Simulation summary

Crystal & System & Method & Remark & Result \\
\hline
amorphous 4:2:3 indium-gallium-zinc oxide & nearest metal to an H on metal at an O vacancy holding two H (charge +2) & r2SCAN & such values missed their lab check, which had only other elements; a learned potential made the glass & mean magnitude of the ¹¹⁵In quadrupolar coupling constant C_Q over 4 sites where that atom is In 265 MHz; smallest ¹¹⁵In NMR quadrupolar coupling magnitude C_Q among 4 sites where the atom in question is indium 195 MHz; largest absolute ¹¹⁵In quadrupole coupling constant C_Q among 4 sites where the atom is In 346 MHz; 1σ spread in the magnitude of C_Q(¹¹⁵In) across 4 In sites 72 MHz \\
amorphous InGaZnO4 (cooled at 3 K/ps) & metal with a share of the trapped electrons at interstitial H (charge -1; with two electrons trapped on metals) & LAK on r2SCAN geometries & such values missed their lab check, which had only other elements; a learned potential made the glass; some sites may ionize in a larger cell; some sites aren't minima in HSE06; most sites include a lasting rearrangement of the glass; most sites are probably less stable than at charge +1 & mean magnitude of the ¹¹⁵In quadrupolar coupling constant C_Q over 28 sites where that atom is In 307 MHz; smallest ¹¹⁵In NMR quadrupolar coupling magnitude C_Q among 28 sites where the atom in question is indium 103 MHz; largest absolute ¹¹⁵In quadrupole coupling constant C_Q among 28 sites where the atom is In 505 MHz; 1σ spread in the magnitude of C_Q(¹¹⁵In) across 28 In sites 95 MHz; absolute value of C_Q(¹¹⁵In), averaged over the 6 sites with 3-fold oxygen coordination 319 MHz; absolute value of C_Q(¹¹⁵In), averaged over the 16 sites with 4-fold oxygen coordination 329 MHz \\
amorphous In-Zn-O with In:Zn = 5:1 & nearest metal to an H on metal at interstitial H (charge -1) & HSE06 on r2SCAN geometries & such values missed their lab check, which had only other elements; a learned potential made the glass; some sites include a lasting rearrangement of the glass; most sites probably have a lower form & mean magnitude of the ¹¹⁵In quadrupolar coupling constant C_Q over 7 sites where that atom is In 169 MHz; smallest ¹¹⁵In NMR quadrupolar coupling magnitude C_Q among 7 sites where the atom in question is indium 82 MHz; largest absolute ¹¹⁵In quadrupole coupling constant C_Q among 7 sites where the atom is In 228 MHz; 1σ spread in the magnitude of C_Q(¹¹⁵In) across 7 In sites 52 MHz; size of the quadrupole coupling C_Q of ¹¹⁵In (mean over the 3 sites where it's bonded to 4 O and 1 H) 161 MHz; size of the quadrupole coupling C_Q of ¹¹⁵In (mean over the 4 sites where it's bonded to 5 O and 1 H) 175 MHz \\
amorphous In-Ga-O with In:Ga = 1:2 & metal with a share of the trapped electrons at interstitial H (charge -1; with two electrons trapped on metals) & r2SCAN & such values missed their lab check, which had only other elements; a learned potential made the glass; some sites may ionize in a larger cell; most sites include a lasting rearrangement of the glass; most sites are probably less stable than at charge +1 & mean magnitude of the ¹¹⁵In quadrupolar coupling constant C_Q over 12 sites where that atom is In 276 MHz; smallest ¹¹⁵In NMR quadrupolar coupling magnitude C_Q among 12 sites where the atom in question is indium 149 MHz; largest absolute ¹¹⁵In quadrupole coupling constant C_Q among 12 sites where the atom is In 424 MHz; 1σ spread in the magnitude of C_Q(¹¹⁵In) across 12 In sites 72 MHz; absolute value of C_Q(¹¹⁵In), averaged over the 3 sites with 3-fold oxygen coordination 363 MHz; absolute value of C_Q(¹¹⁵In), averaged over the 5 sites with 4-fold oxygen coordination 277 MHz \\
amorphous In-Ga-O with In:Ga = 3:1 & metal with a share of the trapped electrons at interstitial H (charge -1; with two electrons trapped on metals) & LAK on r2SCAN geometries & such values missed their lab check, which had only other elements; a learned potential made the glass; most sites may ionize in a larger cell; some sites aren't minima in HSE06; some sites include a lasting rearrangement of the glass; most sites are probably less stable than at charge +1 & mean magnitude of the ¹¹⁵In quadrupolar coupling constant C_Q over 25 sites where that atom is In 256 MHz; smallest ¹¹⁵In NMR quadrupolar coupling magnitude C_Q among 25 sites where the atom in question is indium 58 MHz; largest absolute ¹¹⁵In quadrupole coupling constant C_Q among 25 sites where the atom is In 529 MHz; 1σ spread in the magnitude of C_Q(¹¹⁵In) across 25 In sites 110 MHz; absolute value of C_Q(¹¹⁵In), averaged over the 5 sites with 3-fold oxygen coordination 347 MHz; absolute value of C_Q(¹¹⁵In), averaged over the 13 sites with 4-fold oxygen coordination 253 MHz \\
amorphous In-Ga oxide (In:Ga = 1:5) & metal with a share of the trapped electrons at interstitial H (charge -1; with two electrons trapped on metals) & r2SCAN & such values missed their lab check, which had only other elements; a learned potential made the glass; some sites include a lasting rearrangement of the glass; most sites are probably less stable than at charge +1 & mean magnitude of the ¹¹⁵In quadrupolar coupling constant C_Q over 8 sites where that atom is In 336 MHz; smallest ¹¹⁵In NMR quadrupolar coupling magnitude C_Q among 8 sites where the atom in question is indium 224 MHz; largest absolute ¹¹⁵In quadrupole coupling constant C_Q among 8 sites where the atom is In 399 MHz; 1σ spread in the magnitude of C_Q(¹¹⁵In) across 8 In sites 58 MHz \\
amorphous In-Ga-Zn oxide (In:Ga:Zn = 3:1:2) & metal with a share of the trapped electrons at interstitial H (charge -1; with two electrons trapped on metals) & LAK on r2SCAN geometries & such values missed their lab check, which had only other elements; a learned potential made the glass; most sites may ionize in a larger cell; some sites aren't minima in HSE06; some sites include a lasting rearrangement of the glass; most sites are probably less stable than at charge +1 & mean magnitude of the ¹¹⁵In quadrupolar coupling constant C_Q over 28 sites where that atom is In 275 MHz; smallest ¹¹⁵In NMR quadrupolar coupling magnitude C_Q among 28 sites where the atom in question is indium 94 MHz; largest absolute ¹¹⁵In quadrupole coupling constant C_Q among 28 sites where the atom is In 427 MHz; 1σ spread in the magnitude of C_Q(¹¹⁵In) across 28 In sites 87 MHz; absolute value of C_Q(¹¹⁵In), averaged over the 10 sites with 3-fold oxygen coordination 342 MHz; absolute value of C_Q(¹¹⁵In), averaged over the 12 sites with 4-fold oxygen coordination 273 MHz \\
amorphous In-Ga-Zn oxide (In:Ga:Zn = 5:1:3) & metal with a share of the trapped electrons at an O vacancy (charge 0) & r2SCAN & such values missed their lab check, which had only other elements; a learned potential made the glass; some sites may ionize in a larger cell; some sites aren't minima in HSE06 & mean magnitude of the ¹¹⁵In quadrupolar coupling constant C_Q over 16 sites where that atom is In 211 MHz; smallest ¹¹⁵In NMR quadrupolar coupling magnitude C_Q among 16 sites where the atom in question is indium 88 MHz; largest absolute ¹¹⁵In quadrupole coupling constant C_Q among 16 sites where the atom is In 373 MHz; 1σ spread in the magnitude of C_Q(¹¹⁵In) across 16 In sites 80 MHz; absolute value of C_Q(¹¹⁵In), averaged over the 4 sites with 3-fold oxygen coordination 263 MHz; absolute value of C_Q(¹¹⁵In), averaged over the 6 sites with 4-fold oxygen coordination 213 MHz \\
amorphous In-Ga-Zn oxide (In:Ga:Zn = 2:1:1) & nearest metal to an H on metal at an O vacancy holding two H (charge 0) & LAK on r2SCAN geometries & such values missed their lab check, which had only other elements; a learned potential made the glass; some sites include a lasting rearrangement of the glass & mean magnitude of the ¹¹⁵In quadrupolar coupling constant C_Q over 5 sites where that atom is In 238 MHz; smallest ¹¹⁵In NMR quadrupolar coupling magnitude C_Q among 5 sites where the atom in question is indium 114 MHz; largest absolute ¹¹⁵In quadrupole coupling constant C_Q among 5 sites where the atom is In 332 MHz; 1σ spread in the magnitude of C_Q(¹¹⁵In) across 5 In sites 90 MHz \\
amorphous In-Ga-Zn oxide (In:Ga:Zn = 5:1:6) & metal atom (of those within 4 Å) whose 1s level changes most at an O vacancy (charge +2) & HSE06 on r2SCAN geometries & such values missed their lab check, which had only other elements; a learned potential made the glass; some sites aren't minima in HSE06; some sites include a lasting rearrangement of the glass & mean magnitude of the ¹¹⁵In quadrupolar coupling constant C_Q over 8 sites where that atom is In 347 MHz; smallest ¹¹⁵In NMR quadrupolar coupling magnitude C_Q among 8 sites where the atom in question is indium 184 MHz; largest absolute ¹¹⁵In quadrupole coupling constant C_Q among 8 sites where the atom is In 626 MHz; 1σ spread in the magnitude of C_Q(¹¹⁵In) across 8 In sites 151 MHz; absolute value of C_Q(¹¹⁵In), averaged over the 4 sites with 4-fold oxygen coordination 436 MHz; absolute value of C_Q(¹¹⁵In), averaged over the 3 sites with 5-fold oxygen coordination 256 MHz \\
amorphous 1:4:1 indium-gallium-zinc oxide & metal with a share of the trapped electrons at an O vacancy holding one H (charge -1; with two electrons trapped on metals) & HSE06 on r2SCAN geometries & such values missed their lab check, which had only other elements; a learned potential made the glass; some sites include a lasting rearrangement of the glass; most sites are probably less stable than at charge +1 & mean magnitude of the ¹¹⁵In quadrupolar coupling constant C_Q over 4 sites where that atom is In 321 MHz; smallest ¹¹⁵In NMR quadrupolar coupling magnitude C_Q among 4 sites where the atom in question is indium 154 MHz; largest absolute ¹¹⁵In quadrupole coupling constant C_Q among 4 sites where the atom is In 536 MHz; 1σ spread in the magnitude of C_Q(¹¹⁵In) across 4 In sites 159 MHz \\
amorphous In-Ga-O with In:Ga = 2:1 & metal with a share of the trapped electrons at an O vacancy holding one H (charge -1; with two electrons trapped on metals) & r2SCAN & such values missed their lab check, which had only other elements; a learned potential made the glass; some sites may ionize in a larger cell; most sites are probably less stable than at charge +1 & mean magnitude of the ¹¹⁵In quadrupolar coupling constant C_Q over 5 sites where that atom is In 304 MHz; smallest ¹¹⁵In NMR quadrupolar coupling magnitude C_Q among 5 sites where the atom in question is indium 139 MHz; largest absolute ¹¹⁵In quadrupole coupling constant C_Q among 5 sites where the atom is In 435 MHz; 1σ spread in the magnitude of C_Q(¹¹⁵In) across 5 In sites 109 MHz \\